First-principles data

formula	symmetry	system	functional	remark	principal ¹⁷O hyperfine value (smallest in size) [MHz]	principal ¹⁷O hyperfine value (middle in size) [MHz]	principal ¹⁷O hyperfine value (largest in size) [MHz]	core-polarization part of the isotropic ¹⁷O hyperfine coupling [MHz]
alpha-aluminum oxide	R-3c, No. 167	defect pair of F on the O site and Zr on the Al site, charge -1, spin 1/2, about C1 symmetry, nucleus: O with 4 Al at 1.88 to 1.98 Å, 3.3 Å from the atom with the most spin	HSE06	-	-34.5	-34.7	-49.6	3.39
monoclinic zirconium dioxide	P21/c, No. 14	Pt on the Zr site, charge -1, spin 1/2, about C1 symmetry, nucleus: O with 1 Pt at 2.12 Å and 3 Zr at 2.16 to 2.31 Å, 2.12 Å from the atom with the most spin	HSE06	this charge is never the stable one	-5.39	-5.45	-12.6	1.31
monoclinic HfO2	P21/c	Ta on Hf's site next to Y on Hf's site, charge +1, spin 1/2, about C1 symmetry, nucleus: O with 3 Hf at 2.06 to 2.17 Å, 2.6 Å from the atom with the most spin	HSE06	-	-0.42	-0.54	-51.4	14.4
α-quartz SiO2	P3221	Ge on Si's site next to interstitial Na, charge 0, spin 1/2, about C1 symmetry, nucleus: O with 1 Si at 1.60 Å, 1 Ge at 1.84 Å and 1 Na at 2.34 Å, 1.84 Å from the atom with the most spin	HSE06	this charge is never the stable one	-16.8	-16.9	-29.8	2.82